Simulation summary

## rock-salt InP [Fm-3m]
r2SCAN meta-GGA results
remark: doubtful: it includes the strain energy of another functional's geometry
formation energy from the elements: -0.11 eV per atom
observed: InP (F-43m): formation enthalpy = -88.7 kJ/mol, or -0.46 eV/atom (298 K)

## Lu2 Nb1 O8 Ta1 [P2]
MACE-MPA-0 (machine-learned potential) results
formation energy from the elements: -3.38 eV per atom

## C1 Ge3 [P-6m2]
PBE+D3(BJ) results
remark: doubtful: it includes the strain energy of another functional's geometry
formation energy from the elements: 0.59 eV per atom

## Co3 Fe1 [Pm-3m]
r2SCAN meta-GGA results
remark: doubtful: it includes the strain energy of another functional's geometry
formation energy from the elements: -0.04 eV per atom

## Ag1 Br4 Ga1 [C2/m], sheet, 1 layer
DFT-LDA results
remark: doubtful: it includes the strain energy of another functional's geometry
formation energy from the elements: -0.81 eV per atom

## Bi2 Sb2 Se3 Te3 [Cm]
PET-OMat-S (machine-learned potential) results
remark: doubtful: it includes the strain energy of another functional's geometry
formation energy from the elements: -0.22 eV per atom

## Pt3 S8 Sn1 [P-3m1]
PBE+D3(BJ) results
formation energy from the elements: -0.49 eV per atom

## BaSrF2Cl2 [Imma]
PBE+D3 results
formation energy from the elements: -3.34 eV per atom

## Br1 Cr1 Li1 P1 [P3m1]
SevenNet-l3i5 (machine-learned potential) results
formation energy from the elements: -0.62 eV per atom

## Pb1 Sn1 Te2 [R-3m]
DFT (PBE) results
remark: doubtful: it includes the strain energy of another functional's geometry
formation energy from the elements: -0.31 eV per atom

## Au1 Sc1 Si1 [P-62m]
DFT (PBE) results
formation energy from the elements: -0.76 eV per atom

## C1 Hf1 N2 Ti2 [P-3m1]
MACE-MPA-0 (machine-learned potential) results
formation energy from the elements: -1.52 eV per atom

## Hf1 Sc1 Si1 [P6_3/mmc]
DFT (PBEsol) results
formation energy from the elements: -0.56 eV per atom

## Ag6 As5 Ca6 P1 [P-6]
DFT-LDA results
remark: doubtful: it includes the strain energy of another functional's geometry
formation energy from the elements: -0.86 eV per atom

## S10 Sn4 Ti1 [C2/m]
PET-MAD-S 1.6+D3(BJ) (machine-learned potential) results
formation energy from the elements: -0.78 eV per atom

## Lu3 O3 S3 Y1 [Pm]
r2SCAN meta-GGA results
remark: doubtful: it includes the strain energy of another functional's geometry
formation energy from the elements: -3.05 eV per atom